Calculations on the second intermediate in the aqueous cleavage of the Si-O bond of Si(OH)F2-OSiH3 (a cluster model of SiO2) by acid hydrolysis with H3O⁺ (4 further explicit waters, etchant at 1 mol/L, associative path; at this point: adduct) with ωB97M-V/SMD//B3LYP-D4 yield a WBI of the Si–O bond to the leaving group of 0.69, an IAO charge on the central Si atom of 1.97 e and an IAO charge on the leaving O of -1.02 e. With ωB97M-V//r²SCAN+rVV10, we obtain for the reaction O-H* + GaMe3 → O-GaMe2* + CH4 (first ligand exchange) on hydroxylated monoclinic HfO2(-111), with 2.3 terminal OH, 2.3 bridging OH and 2.3 H2O per nm² (1.31 nm² cell) (remark: not checked against measurements; other bonds change too) an adsorption energy before reaction (negative if bound) of -1.07 eV. Calculations on the reaction AlCl2* → AlCl* + Cl* (decomposition of an adsorbed fragment; the group's Cl moves to a surface Si atom that is three or more bonds from its site) at neighbouring atoms of two dimers in one row (Si-AlCl2 and Si-Cl) on otherwise clean Si(001)-(2×1) (cell area 2.36 nm²) with transition-state theory on HSE06-D3(BJ)//r²SCAN+rVV10 (remark: r2SCAN+rVV10 missed its lab check on barriers; a higher saddle may lie on the way; the surface rearranged as it relaxed) yield a log₁₀ k at 400 °C (barrier crossing, k in s⁻¹) of 10.7, a log₁₀ k at 600 °C (barrier crossing, k in s⁻¹) of 11.0, a log₁₀ k at 800 °C (barrier crossing, k in s⁻¹) of 11.2 and a log₁₀ k at 1000 °C (barrier crossing, k in s⁻¹) of 11.3. Calculations on B trapped at a vacancy in V (Im-3m) (vacancies in equilibrium, under 1 bar each of B2H6 and H2, if no compound forms) with RPBE on rescaled r²SCAN geometries (remark: not checked against measurements; run without spin, though r2SCAN would give the crystal moments; beyond the dilute limit, so only a formal value) yield a log10 of the boron solubility (atoms per host atom) at 100 °C of 0.8, a log10 of the boron solubility (atoms per host atom) at 400 °C of 3.1 and a log10 of the boron solubility (atoms per host atom) at 800 °C of 4.3. Calculations on Mg on Ga's site next to N on P's site in zinc-blende GaP (F-43m) (charge -1, C3v symmetry, local vibrational mode: the 3rd highest of 3, in a phonon gap) with r2SCAN yield a KE(defect Mg)/KE(mode) of 0.27, a maximum kinetic energy distribution (KED) fraction among the 3 gallium atoms 2.01 Å from the defect's nitrogen of 0.07, a kinetic energy fraction of the mode localized on the 2nd largest contributor of the 3 Ga neighbors at 2.01 Å from the defect N of 0.07, a 3rd highest kinetic energy distribution (KED) fraction among the 3 gallium atoms 2.01 Å from the defect's nitrogen of 0.07, a maximum kinetic energy distribution (KED) fraction among the 3 phosphorus atoms 2.53 Å from the defect's magnesium of 0.05 and a kinetic energy fraction of the mode localized on the 2nd largest contributor of the 3 P neighbors at 2.53 Å from the defect Mg of 0.05. With r²SCAN+rVV10, we obtain for a wurtzite-phase Al₀.₆₇Sc₀.₃₃N (0001) layer between two grounded Ti-terminated TiN (111) contacts (8 cation planes thick, ordered alloy with zigzag chains of the rarer cation, rock-salt TiN strained to fit the film, abrupt single-domain model, polarized from bottom to top, with one added N atom in the bottom electrode, one per 55 Å², neutral cell, planes counted from the interface that the polarization points away from) (remark: not checked against measurements; the electrode is strained by up to 5.6%; an electrode reconstructed; the added atom left the layer that it was put in) a cation–anion polar displacement along the film normal in cation plane 1 of 1.08 Å, a cation–anion polar displacement along the film normal in cation plane 2 of 0.98 Å, a cation–anion polar displacement along the film normal in cation plane 3 of 0.96 Å, a cation–anion polar displacement along the film normal in cation plane 4 of 0.96 Å, a cation–anion polar displacement along the film normal in cation plane 5 of 0.96 Å and a cation–anion polar displacement along the film normal in cation plane 6 of 0.96 Å. With LDA, we obtain for Y- and W-codoped o-Hf₀.₅Zr₀.₅O₂ (Pca2₁), Y at 6.25% and W at 3.12% of the cation sublattice (fully relaxed, single Zr₁₅Hf₁₄Y₂WO₆₄ SQS) a tr(ε^S)/3 (static, relative) of 23.5, a clamped static relative permittivity along a (long axis) of 20.7, an ε22(0), electronic plus ionic, at fixed strain of 26.0 and a clamped static relative permittivity along the polar axis c of 23.7. With PW6B95-D3(BJ)//ωB97X-D3(BJ), we obtain for the gas-phase protolysis Ti(N(CH3)2)4 + (CH3)3CNH2 → Ti((CH3)3CNH)(N(CH3)2)3 + HN(CH3)2 (remark: the same calculation in ωB97M-V missed its lab check on transition metals' reaction enthalpies) an enthalpy of reaction at 298 K of 1.4 kJ mol⁻¹. With optB88-vdW//rev-vdW-DF2, we obtain for Ir(100): cyclo[CCCH₂CH₂CH(O)CCH₂CH]* → cyclo[CCCH₂CH₂CH(O)CCHCH]* + H* (remark: the same calculation in rev-vdW-DF2 missed its lab check) an energy barrier for the surface reaction from the adsorbed initial state of 0.67 eV. With r²SCAN+rVV10//rev-vdW-DF2, we obtain for atomic H on mixed-terminated (Al/Co) CoAl(110) precovered with 5.5 AlCl species per nm² (supercell area of 0.91 nm²) (remark: the same calculation in rev-vdW-DF2 missed its lab check on clean surfaces; the slab's lower magnetic state isn't used) a reaction energy of formation from gaseous H₂ of -0.94 eV and a shift in adsorption energy vs. the clean surface (positive if weaker) of -0.09 eV. With DD-r²SCAN, we obtain for Fe on Ga's site next to a vacancy of Ga in wurtzite GaN (P63mc) (net spin 5 μB at charge -1 and 6 μB at charge -2) (remark: may be a broken-symmetry spin state; the spin is unsure; such values missed their lab check) a luminescence band width at 0 K for capture of an electron by the defect with charge -1 of 0.40 eV and a PL band width W(0 K) for hole capture by the -2 state of 0.38 eV. With optB88-vdW//rev-vdW-DF2, we obtain for the SiHCl₃* → SiHCl₂* + Cl* step on Co/Si-terminated CoSi(100) carrying 1.3 preadsorbed N,N'-diisopropylacetamidinate (iPr-amd) ligands per nm² (1.56 nm² cell, iPr-amd: N,N'-diisopropylacetamidinate) (remark: the same calculation in rev-vdW-DF2 missed its lab check on clean surfaces' barriers; the saddle is mainly another motion than the bond's breaking; it binds differently on the clean surface; the clean surface's cell may differ in width) a transition-state destabilisation relative to the clean surface, both energies referenced to the gas (positive = less stable) of 0.52 eV. With r²SCAN+rVV10, we obtain for the etch step *NiCl + *Cl → NiCl2(g) (the Ni is an adatom, and takes Cl from the terrace) on Ni(111) with 1.2 Cl per nm² on its terrace (0.83 nm² cell) (remark: not checked against measurements) a reaction energy to the adsorbed products, before desorption of -0.05 eV. With r²SCAN+rVV10 on rescaled r²SCAN geometries, we obtain for the H–vacancy complex in Ta (P4₂/mnm) (lowest-energy Ta site, H coordinated by 4 Ta) a vacancy trapping energy of interstitial hydrogen neglecting zero-point energy (positive when trapping is favorable) of 0.24 eV and a H–vacancy binding energy (relative to interstitial H, positive for attraction, with r2SCAN ZPE correction) of 0.30 eV. With r²SCAN+rVV10, we obtain for the band of the bend of SiH bonded to three Ru (mixed with the antisymmetric stretch of H bonded to Ru and Si; the 2nd highest in wavenumber of 3 such; one mode per cell) at the reacting site before the step Cl* + SiH3* → SiH3Cl (earlier: SiH3Cl dissociates at its bond to Cl) on bare Ru(0001) (1.0 nm² cell) (remark: such values missed their lab check in r2SCAN+rVV10) a harmonic normal-mode frequency of 573 cm^-1 and a harmonic wavenumber after deuteration (H → D) of 433 cm^-1. Calculations on the transition state of the gas-phase ligand exchange Ru(Me-amd)2(CO)2 + SiH(CH3)3 → RuH(Me-amd)(CO)2 + Si(CH3)3(N(C(CH3)(NCH3))(CH3)) (singlet path; Me-amd: N,N'-dimethylacetamidinate) with ωB97X-D3(BJ) yield an imaginary frequency ν‡ (absolute value) of 41 cm^-1, a r(Ru–Si) for the extra bond linking the two reactants of 2.67 Å, a Mayer bond order of the additional Ru–Si bond between the two reactants of 0.32 and a sum of Hirshfeld atomic charges Σq over the fragment from reactant 1 of 0.05 e. With r2SCAN, we obtain for a nearest-neighbor Va_Si–Hᵢ pair in β-Si₃N₄ (P6₃/m) (total magnetization (μB): 0 for q = +1, 1 for q = 0, metastable minimum for q = 0) (remark: the same atoms are lower as another defect; the spin is unsure; such barriers missed their lab check, and real ones can be far lower) a classical hole capture barrier at charge 0 from the configuration coordinate diagram of 0.02 eV and a Marcus hole-capture barrier, q = 0 of 0.01 eV. Calculations on an individual phosphorus adatom on the surface of monolayer 1T-ZrS₂ with transition-state theory on HSE06//r²SCAN+rVV10 with r²SCAN+rVV10's prefactor (remark: the same calculation in r2SCAN+rVV10 missed its lab check on barriers) yield a single-path hopping rate in the most favourable direction at 25 °C of 1.1e+06 s⁻¹, a single-path hopping rate in the most favourable direction at 100 °C of 1.9e+07 s⁻¹, a single-path hopping rate in the most favourable direction at 250 °C of 5.2e+08 s⁻¹ and a single-path hopping rate in the most favourable direction at 400 °C of 3.2e+09 s⁻¹. Calculations on gaseous Mn(NH2)(CO)3⁺ (sextet, cation of: amidotricarbonylmanganese) with ωB97X-D3(BJ) (remark: a ground state's spin is unsure) yield a distance between the manganese and nitrogen atoms of 1.869 Å, a smallest manganese–carbon internuclear separation (central atom to ligand) of 2.294 Å, a maximum centre-to-ligand Mn–C distance of 2.326 Å, a θ(C–Mn–C) of 104 °, a smallest C–Mn–N bond angle of 109 ° and a largest C–Mn–N bond angle of 119 °. Calculations on interstitial nitrogen (Nᵢ) diffusion in Ag (Fm3̄m) with r²SCAN+rVV10 on rescaled r²SCAN geometries (remark: the same calculation in r2SCAN missed its lab check on diffusivities) yield an Em (3D diffusion, without ZPE) of 0.67 eV and an activation energy for three-dimensional migration including r2SCAN zero-point energy of 0.66 eV. Calculations on a nearest-neighbor Be_B–Si_B pair in hexagonal BN (at the measured lattice, charge -1, spin 1/2, about C1 symmetry, nucleus: Si with 3 N at 1.66 to 1.70 Å, part of the defect and with the most spin) with HSE06 (remark: this charge is never the stable one; the isotropic part lacks core polarization) yield a ²⁹Si principal hyperfine coupling constant (smallest in magnitude) of -628 MHz, a median-magnitude eigenvalue of A(²⁹Si) of -629 MHz and a largest-magnitude principal value of the ²⁹Si hyperfine tensor of -802 MHz. With rev-vdW-DF2, we obtain for dicobalt hexacarbonyl tert-butylacetylene adsorbed on bare Rh(111) (coverage 1.01 per nm², intact) (remark: the same calculation in r2SCAN+rVV10 missed its lab check; partly dissociated, with a bond stretched by over 18%; at best metastable, as a reacted form is lower in r2SCAN+rVV10) an Ead (negative values indicate attraction to the surface) of -5.79 eV. With HSE06 on r²SCAN geometries, we obtain for an O atom (bonded to 3 Ga and 1 Zn; to 2 Ga and 1 Zn without the defect; 3.05 Å from the defect) at an O vacancy (charge 0; the missing O was bonded to 2 Ga and 1 Zn; nearest metals Ga at 1.4 Å, Zn at 1.7 Å, Ga at 1.8 Å, Zn at 3.3 Å and Ga at 3.5 Å) in a-Ga-Zn-O (cation ratio Ga:Zn = 2:1) (remark: such values missed their lab check; a learned potential made the glass) a C_Q (e²qQ/h) of ¹⁷O of 2.66 MHz. With LAK on r²SCAN geometries, we obtain for a Zn atom (bonded to 4 O; 2.76 Å from the defect) at interstitial H (charge -1; as a hydroxyl; nearest metals Ga at 2.5 Å, In at 2.6 Å, In at 2.7 Å, Zn at 2.8 Å and In at 2.8 Å) in amorphous InGaZnO_x (In/Ga/Zn molar ratio 3/1/1) (remark: such values missed their lab check; a learned potential made the glass; it may ionize in a larger cell; metals trap two of the electrons, and in HSE06 such forms are almost never as stable as charge +1) a C_Q(⁶⁷Zn) of -20.3 MHz. With r2SCAN, we obtain for the substitutional Al-Mo pair (both on Cu sites) in Cu (Fm3̄m) (108-site cell, d_pair = 3.54 Å, site-to-site distance 3.57 Å, 4 host neighbors in common) (remark: this method missed its lab check on indium's pairs in Cu and Ag; may not be converged with the k-mesh) a binding energy (positive for attraction) of 0.049 eV. With HSE06 on r²SCAN geometries, we obtain for an In atom (bonded to 5 O; 2.67 Å from the defect) at interstitial H (charge +1; as a hydroxyl; nearest metals Zn at 2.4 Å, Ga at 2.5 Å, Ga at 2.5 Å, In at 2.7 Å and In at 2.8 Å) in amorphous In-Ga-Zn oxide (In:Ga:Zn = 1:4:1) (remark: such values missed their lab check, which had only other elements; a learned potential made the glass) a ¹¹⁵In NMR quadrupolar coupling parameter C_Q of -94 MHz. With r²SCAN with HSE06 band edges, we obtain for Ti on Dy's site in Dy2O3 (Ia-3) (on the 8a site with 6 O neighbours at a mean 2.28 Å, in the growth that favours it most, with chemical potentials relative to the elements of -0.62 eV for Ti and -1.96 eV for Dy) (remark: the guest's 4f shell is frozen; not checked against measurements) a formation energy in the +1 charge state with the Fermi level at the valence band maximum of -3.00 eV, a formation energy in the 0 charge state with the Fermi level at the valence band maximum of 0.95 eV and a defect formation energy with EF halfway between the VBM and CBM of -0.27 eV. Calculations on B trapped at a vacancy of Nb in Nb4N3 (I4/mmm) (the lowest of the inequivalent Nb sites, B next to 5 Nb, including the vacancy's formation, B taken from B2H6 with release of H2, removed Nb referred to the pure element) with RPBE on rescaled r²SCAN geometries (remark: not checked against measurements; a site further from the vacancy may bind it more) yield an E_sol (no ZPE) of 0.69 eV and a zero-point-corrected dissolution energy (zero-point term from r²SCAN) of 0.37 eV. Calculations on a free-standing 1.94 nm diameter [110] nanowire of NiAl (Pm-3m) (102 atoms per repeat, as Al51Ni51, 300 K, current along the wire) with PBEsol on rescaled r²SCAN geometries (remark: not checked against measurements) yield a Sharvin conductance of 22.3 G₀, a ballistic conductance normalised to cross-sectional area of 0.585 ×10¹⁵ S/m², a ballistic conductance per unit area normalised by its bulk value of 0.567 and a conductivity normalised by its bulk value at the same constant τ of 0.329. Calculations on the short-circuited TiN(111)/Pca2_1-Hf₀.₅Zr₀.₅O₂(001)/TiN(111) heterostructure with each electrode terminated by its Ti plane (8 cation planes thick, ordered alloy, rock-salt TiN strained to fit the film, abrupt single-domain model, polarization counted from cubic fluorite, with Zr in place of all the outermost cations at its top interface, polarized away from the top interface) with TASK on r²SCAN+rVV10 geometries (remark: the same calculation in HSE06 missed its lab check; the film became distorted at an interface) yield an electron SBH at the interface on the tail side of the polarization vector of 1.18 eV, an EC − EF at the interface that the polarisation points towards of 0.51 eV, a Schottky barrier for holes ΦBp (P away from the contact) of 4.13 eV and a p-type Schottky barrier with polarisation pointing towards the interface of 4.80 eV. Calculations on a nearest-neighbor Ge_Al–O_N pair in wurtzite AlN (P6₃mc) (charge -1, spin 1/2, about C1 symmetry, nucleus: Al with 1 O at 1.84 Å and 3 N at 1.90 to 1.96 Å, 2.77 Å from the atom with the most spin) with DD-PBE0 on HSE06 geometries (remark: this charge is never the stable one; the isotropic part lacks core polarization) yield a ²⁷Al isotropic hyperfine coupling constant of 66.3 MHz and a ²⁷Al dipolar hyperfine coupling b (A∥ = a_iso + 2b) of 10.6 MHz. With HSE06 ΔSCF on r²SCAN geometries, we obtain for an O atom (neighbours Ga at 1.90 Å (which has 4 O), Zn at 2.02 Å (4 O), In at 2.10 Å (5 O), Zn at 2.41 Å (5 O); 2.47 Å from the defect) at an O vacancy (charge 0; the missing O was bonded to 1 In, 1 Ga and 2 Zn; nearest metals Zn at 1.6 Å, Zn at 1.7 Å, In at 2.2 Å, Ga at 2.4 Å and Zn at 2.8 Å) in amorphous In-Ga-Zn oxide (In:Ga:Zn = 1:3:6) (remark: not checked against measurements; a learned potential made the glass) an O 1s core-level shift (CLS) from the mean O binding energy in the pristine film of -0.16 eV.